First-principles data

At the r2SCAN meta-GGA level, tetragonal Zr4NiGe [P4/mcc, #124] shows a maximum ρλ over the transport axes of 25.6 ×10⁻¹⁶ Ω m² and a current spin polarization of 5 %.

At the r2SCAN meta-GGA level, trigonal LaRhIrO6 [P-31c, #163] shows a bulk modulus B of 149 GPa.

At the r2SCAN meta-GGA level, orthorhombic Sc2SnP [Cmcm, #63] shows a 3p orbital population per P atom (occupied states) of 4.1 and a centroid of the occupied P 3p PDOS (EF = 0) of -2.79 eV.

According to r2SCAN+U, TlAgCu2F8 [I422] has an avg. Bader vol. (Tl) of 13.8 Å3, an avg. Bader vol. (Ag) of 17.7 Å3, an avg. Bader vol. (Cu) of 10.3 Å3 and an avg. Bader vol. (F) of 12.6 Å3.

At the r2SCAN meta-GGA level, rhombohedral Mg2Pd3Al2 [R-3m, #166] shows a ⟨q_Bader⟩(Mg) of 1.58 e, a ⟨q_Bader⟩(Pd) of -2.07 e and a ⟨q_Bader⟩(Al) of 1.52 e.

According to r2SCAN+U, KNpO2(NO3)3 [C2/c] has a calculated smallest direct band-gap energy Eg,dir of 1.99 eV and a calculated band-gap energy (incl. SOC) of 1.63 eV.

According to HSE06 hybrid DFT, trigonal PbLa2I2 [P-3m1, #164] has a calculated band gap Eg of 0.45 eV.

At the r2SCAN meta-GGA level, tetragonal NbPd5Al [P4/mmm, #123] shows a magnetic moment of 0.05 Bohr magnetons per atom.

According to r2SCAN meta-GGA, the Mössbauer signal from 193Ir nuclei in tetragonal La2Ir4InAs3 [P-4m2, #115] has a mean isomer shift δ with respect to metallic iridium of -0.51 mm/s.

At the r2SCAN meta-GGA level, tetragonal Ti4Ga2AlGe5 [I-4m2, #119] shows a CIE L* of 78, an a* of -2, a color parameter b* of 4 and a C* of 4.

According to r2SCAN shifted to the HSE06 gap, K2Cu(SeO4)2 [P-1] has a direct absorption edge (α = 1 μm⁻¹) of 4.68 eV, a calculated E_onset − Eg of 0.58 eV, a direct absorption edge (α = 10 μm⁻¹) of 5.17 eV, an optical absorption coefficient for vertical transitions at a wavelength of 589 nm of 0.00 per μm and a limiting efficiency of a 0.5-micrometre-thick solar cell based on the direct absorption spectrum of 0.0 %.

At the r2SCAN meta-GGA level, monoclinic Zr2Pd3Cu4 [C2/m, #12] shows an average volume per atom of 14.9 A^3/atom.

According to r2SCAN meta-GGA, TiVWCo9 [R3m] has a formation energy of -0.02 eV/atom.

According to r2SCAN meta-GGA, orthorhombic Ti2PdPt [Cmmm, #65] has an interband contribution to ε2 at 0.5 eV of 52, an interband contribution to ε2 at 0.75 eV of 38, an interband contribution to ε2 at 1 eV of 36, an interband contribution to ε2 at 1.25 eV of 33, an interband contribution to ε2 at 1.5 eV of 29 and an interband contribution to ε2 at 2 eV of 18.

At the r2SCAN meta-GGA level, tetragonal NbBO4 [I-4, #82] shows a me* in the ab plane of 3.2 m₀ and a me* along c of 3.7 m₀.

According to r2SCAN meta-GGA, tetragonal Y2Ir3PdGa4 [P-4m2, #115] has an interband contribution to ε2 at 3 eV of 11 and an interband contribution to ε2 at 5 eV of 6.6.

At the r2SCAN meta-GGA level, orthorhombic La3CmO4Cl4 [Pmm2, #25] shows a convex hull distance ΔE_hull of 4 meV atom⁻¹, an E_coh per atom of 6.12 eV/atom, a mass density of 6.25 g cm⁻³, a total magnetic moment of 0.00 μB per formula unit and an energy of formation including the spin-orbit interaction of -3.440 eV/atom.

At the r2SCAN meta-GGA level, orthorhombic Ca2Pt3Sn5 [Pnma, #62] (remark: metallic, and in good metals electrons carry most of the heat) shows a B/G of 2.23, a longitudinal sound velocity of 3.93 km/s, a shear-wave speed cs of 2.08 km/s, a Debye-averaged speed of sound of 2.32 km/s, a characteristic Debye temperature Θ of 247 K and a minimum lattice thermal conductivity κ_min of 0.57 W/(m K).

At the r2SCAN meta-GGA level, RhPt2Al4 [R-3m] shows a modulus of rigidity of 95.5 GPa, a tensile modulus of 243 GPa, a Poisson's ratio σ of 0.27, a mass density of 9.45 g cm⁻³, a hydrostatic bulk modulus of 178 GPa and a universal anisotropy index A^U of 0.00.

According to r2SCAN meta-GGA, tetragonal YIr2In7 [I4/mmm, #139] has an interband contribution to ε2 at 3 eV of 13 and an interband contribution to ε2 at 5 eV of 7.3.

According to r2SCAN meta-GGA, hexagonal Ti2MnAl3 [P63/mmc, #194] has a ⟨q_Bader⟩(Ti) of 1.05 e, a ⟨q_Bader⟩(Mn) of -1.70 e and a ⟨q_Bader⟩(Al) of -0.13 e.

At the r2SCAN+rVV10 level, PuH2Cl6 [C2/c] shows a me* (8° from [001]) of 15 m₀.

According to r2SCAN meta-GGA, tetragonal CdZn4Se5 [I-4m2, #119] has a principal component of the electric field gradient at the cadmium site of -4.81 ×10²¹ V/m² and an EFG asymmetry (Cd) of 0.00.

At the r2SCAN+rVV10 level, cubic Rb2KAlCl6 [Fm-3m, #225] shows a Cl NQR frequency ν_NQR (highest line) of 9.36 MHz.

At the r2SCAN+rVV10 level, monoclinic C4H10Bi [P21/c, #14] shows an electron density-of-states effective mass of 1.8 m₀, a Nc at 300 K of 6.2e+19 cm⁻³, a gap to the next-higher conduction band of 0.48 eV, a valence-band hole effective mass of 1.7 m₀, a density-of-states mass md* for holes of 2.2 m₀ and a Nv at 300 K of 8.3e+19 cm⁻³.

According to HSE06 hybrid DFT, orthorhombic Sr2CmO4 [Pbam, #55] has a calculated band gap Eg of 1.80 eV.

At the r2SCAN+U+rVV10 level, orthorhombic LiMnIn2Br5 [Cmc21, #36] shows an electron effective mass along a of 0.31 m₀, a me* along c of 0.55 m₀ and an electron effective mass me* along the b direction of 11 m₀.

At the r2SCAN+U level, ZnNiVO4 [Imma] shows a nearest-neighbour V–O distance of 1.87 angstrom, a nearest-neighbour Zn–O distance of 1.96 angstrom and a nearest-neighbour Ni–O distance of 2.05 angstrom.

At the r2SCAN meta-GGA level, hexagonal Ti4AsN3 [P63/mmc, #194] shows an unscreened plasma frequency of 2.79 eV, a root-mean-square Fermi velocity of 3.22 ×10⁵ m/s, a product of resistivity and mean free path of 22.5 ×10⁻¹⁶ Ω m², a lowest plasma frequency ωp of 2.76 eV, a largest principal value of ωp of 2.85 eV and a product of resistivity and electron mean free path along the most favourable axis of 22.4 ×10⁻¹⁶ Ω m².

At the r2SCAN meta-GGA level, tetragonal Ti4NbIn5 [P4/mmm, #123] (remark: metallic, and in good metals electrons carry most of the heat) shows a B/G of 1.64, a longitudinal sound velocity of 4.94 km/s, a shear-wave speed cs of 2.87 km/s, a Debye-averaged speed of sound of 3.18 km/s, a characteristic Debye temperature Θ of 353 K and a minimum lattice thermal conductivity κ_min of 0.83 W/(m K).

According to r2SCAN meta-GGA, Ti2Rh3Ga [P-3m1] has a principal component of the electric field gradient at the gallium site of -0.55 ×10²¹ V/m², an EFG asymmetry (Ga) of 0.00, a magnitude of CQ(Ga) of 2.26 MHz and a Ga NQR frequency ν_NQR (highest line) of 1.13 MHz.

According to r2SCAN meta-GGA, Hf3TiC2Sb2 [P3m1] has a CIE L* of 77, an a* of -1, a color parameter b* of 9 and a C* of 10.